DFT results

- Al grain boundary diffusion along the Σ9 (221)[1-10] symmetric tilt boundary in fcc Cu: RPBE (remark: the same calculation in r2SCAN missed its lab check) total activation energy for diffusion along [1-10] 0.84 eV, total activation energy for diffusion along [11-4] 0.84 eV, minimum activation energy over directions, referenced to bulk diffusion -0.79 eV, activation energy of the triple product sδD_gb minus that of bulk diffusion (easiest direction) -0.80 eV
- P diffusion along the coincidence interface of Rh(111) with O-terminated α-quartz SiO2(0001), matched at 13:4 surface cells, rotated by 13.9°, SiO2 strained by -1.5% and -1.5%: RPBE (remark: the same calculation in r2SCAN missed its lab check; an idealized interface; metastable, as the host can rebuild around the defect) total activation energy for diffusion along [-101] 1.55 eV, total activation energy for diffusion along [1-21] 1.55 eV, minimum activation energy over directions, referenced to bulk diffusion -0.36 eV, activation energy of the triple product sδD_gb minus that of bulk diffusion (easiest direction) -1.96 eV